Calculated properties

Within HISS, a Si dangling bond (backed by three Si, a model of the Pb1 centre) with added F near the interface of SiO2 on (001)-oriented Si (structure model 3) (1.1 angstroms inside the silicon from interface 1) (remark: one site in one model; shallow levels aren't counted; a lower structure may be missing) is found to have a stable charge across the gap of Si of 0.00 e. Within r²SCAN+rVV10, tricarbonyl(trimethylenemethane)ruthenium adsorbed on a full inhibitor layer of acetic acid (bound by AcOH + OH* → C2H3O2* + H2O; 4.1 per nm²), less one molecule per cell, on amorphous MoO3 with 4.1 OH/nm² (model of the native oxide on Mo) (1.46 nm² supercell) (remark: a structure isn't fully relaxed; one patch of a glass that a learned potential made; the reference layer relaxed to a lower form) is found to have a shortest distance from the molecule's H to the surface's O of 2.37 Å, a height of the precursor's Ru above the undisturbed layer's top heavy atom of 1.2 Å and a net Bader charge of the adsorbed molecule of 0.02 e. the reaction cyclo[CCCCHCH]* → CCHCHCC* on Sc/Si-terminated ScSi(010) (axes c < a < b) was studied in harmonic transition-state theory on rev-vdW-DF2 (remark: this method missed its lab check on barriers), where its log10 of the forward rate constant in s⁻¹ (200 °C) equals 2.5, its log10 of the forward rate constant in s⁻¹ (300 °C) equals 4.4, its log10 of the forward rate constant in s⁻¹ (400 °C) equals 5.7 and its log10 of the backward rate constant in s⁻¹ (300 °C) equals 10.7. Within a collision-limit estimate on ωB97M(2)//PBE0-D3(BJ), the gas-phase reaction SiCl3(NMe2) → SiCl2(NMe2) + Cl (remark: not checked against measurements) is found to have a log10 of an upper bound on the high-pressure rate constant in s⁻¹ (200 °C) of -34.0, a log10 of an upper bound on the high-pressure rate constant in s⁻¹ (300 °C) of -25.0 and a log10 of an upper bound on the high-pressure rate constant in s⁻¹ (400 °C) of -18.8.